Calculated properties

SeO2 (space group Pmc21) (+3% uniaxial strain along [010], other dimensions held) was studied in r²SCAN+D3(BJ), where its frequency of the lowest Γ-point optical mode (negative values denote imaginary frequencies) equals 45.49 cm-1. LiSnBr3 (space group P21/m) (+2.25% shear strain between [100] and [010]) was studied in PBEsol, where its frequency of the lowest Γ-point optical mode (negative values denote imaginary frequencies) equals 24.10 cm-1, its mean electronic dielectric constant ε∞ equals 4.258 and its mean long-wavelength refractive index equals 2.063. iron diphosphide (space group I4/mcm, tetragonal) was studied in r²SCAN, where its frequency of the lowest Γ-point optical mode (negative values denote imaginary frequencies) equals 152.8 cm-1. Within HSE06, LaHg3Al (space group I4mm) (-1% biaxial strain in the (001) plane) is found to have a frequency of the lowest Γ-point optical mode (negative values denote imaginary frequencies) of 42.09 cm-1. Within PET-OMat-S (machine-learned potential), Ti2BN (space group Cmcm) (+1.5% shear strain between [100] and [010]) is found to have a frequency of the lowest Γ-point optical mode (negative values denote imaginary frequencies) of 180.4 cm-1. Ba2Bi3 (space group Immm, orthorhombic) (+2% (001) biaxial strain) was studied in MACE-MPA-0 (machine-learned potential), where its frequency of the lowest Γ-point optical mode (negative values denote imaginary frequencies) equals 35.72 cm-1. Within r²SCAN, Ag2CdSe4 (space group I41/a, tetragonal) (remark: doubtful: the cell's symmetry or starting geometry may have kept it from a lower structure) is found to have a frequency of the lowest Γ-point optical mode (negative values denote imaginary frequencies) of 26.95 cm-1. N3NbTiW (space group Cm, monoclinic) was studied in PBEsol, where its frequency of the lowest Γ-point optical mode (negative values denote imaginary frequencies) equals 214.8 cm-1. Within PET-MAD-S 1.6 (machine-learned potential), tricopper silicide (space group Pm-3m, cubic) is found to have a frequency of the lowest Γ-point optical mode (negative values denote imaginary frequencies) of 154.3 cm-1. Within r²SCAN, Cs2La2SSe3 (space group P3m1, trigonal) is found to have a frequency of the lowest Γ-point optical mode (negative values denote imaginary frequencies) of 31.49 cm-1, a mean electronic dielectric constant ε∞ of 4.705, a mean long-wavelength refractive index of 2.169 and a linear birefringence (e-ray index minus o-ray index) of -0.182. Within r²SCAN, MgZn5O6 (space group P-3m1) (+1% uniaxial strain along [0001]) is found to have a frequency of the lowest Γ-point optical mode (negative values denote imaginary frequencies) of 66.46 cm-1, a mean electronic dielectric constant ε∞ of 4.407 and a mean long-wavelength refractive index of 2.099. Within HSE06, CdHgSe4Zn2 (space group P3m1, trigonal) (shear strain of +2.25% between the [11-20] and [1-100] directions) is found to have a frequency of the lowest Γ-point optical mode (negative values denote imaginary frequencies) of 24.57 cm-1. Within PET-OMAD-S (machine-learned potential), BrF2Na (space group P63/mmc, hexagonal) (pressurized to 16 GPa) is found to have a frequency of the lowest Γ-point optical mode (negative values denote imaginary frequencies) of -97.63 cm-1. 1T-tantalum(IV) sulfide was studied in rVV10, where its frequency of the lowest Γ-point optical mode (negative values denote imaginary frequencies) equals 206.2 cm-1. Within LDA, H6IrNaPb (space group P3m1, trigonal) is found to have a frequency of the lowest Γ-point optical mode (negative values denote imaginary frequencies) of 63.47 cm-1, a mean electronic dielectric constant ε∞ of 7.164, a mean long-wavelength refractive index of 2.676 and a linear birefringence (e-ray index minus o-ray index) of -0.221. rock-salt ZnO (space group Fm-3m) (-0.5% uniaxial strain along [111]) was studied in r²SCAN+D4, where its frequency of the lowest Γ-point optical mode (negative values denote imaginary frequencies) equals 248.0 cm-1, its mean electronic dielectric constant ε∞ equals 4.735, its mean long-wavelength refractive index equals 2.176 and its linear birefringence (e-ray index minus o-ray index) equals -0.005. In the lab, unstrained ZnO (2H, P63mc) shows an electronic permittivity of 3.72. In the lab, unstrained ZnO (hexagonal, P63mc) shows a size of the birefringence of 0.016 (at 589 nm). In the lab, unstrained ZnO (wurtzite, P63mc) shows a refractive index of 2.029 (300 K, one of two principal indices).